Simulation summary

formula & symmetry & system & theory & result & expt. \\
\hline
hexagonal MoVS3Te & P-6m2, #187 & rhenium substitutional on molybdenum (next to 6 S), substitution level 1/6 & r2SCAN+D3(BJ) & lattice constant a 3.252 Å; lattice constant c 25.07 Å; mean distance from the doped site to its 6 nearest neighbours 2.393 Å; change in volume per atom -0.782 % & - \\
ε-iron monosilicide & - & molybdenum substitutional on silicon, substitution level 1/16 & r2SCAN meta-GGA & lattice constant a 4.455 Å; mean distance from the doped site to its 13 nearest neighbours 2.569 Å; change in volume per atom 3.555 % & - \\
trigonal InSiTe3 & P-31m, #162 & lithium substitutional on tellurium, substitution level 1/18 & r2SCAN+rVV10 & lattice constant a 7.055 Å; lattice constant c 7.081 Å; mean distance from the doped site to its nearest neighbour 2.968 Å; change in volume per atom -2.598 % & - \\
Mn2Ge & P63/mmc & - & r2SCAN meta-GGA & lattice constant a 4.246 Å; lattice constant c 5.278 Å & - \\
tetragonal Y2NiAl & P4/mmm, #123 & - & r2SCAN meta-GGA & lattice constant a 3.443 Å; lattice constant c 7.216 Å; density 5.116 g/cm³; mean distance to the nearest neighbour 2.982 Å; mean distance from Al to its 14 nearest neighbours 3.291 Å & - \\
L21 MgNi2Sb & - & - & r2SCAN meta-GGA & lattice constant a 6.111 Å; density 7.667 g/cm³; mean distance to the nearest neighbour 2.646 Å; shortest distance between two atoms 2.646 Å & a = 6.05 Å (L2_1) \\
trigonal Mg2Y3Al & P-3m1, #164 & - & r2SCAN meta-GGA & lattice constant a 5.276 Å; lattice constant c 6.472 Å & - \\
orthorhombic BaPd2Al3 & Cmcm, #63 & - & r2SCAN meta-GGA & lattice constant a 10.93 Å; lattice constant b 8.051 Å; lattice constant c 5.511 Å & - \\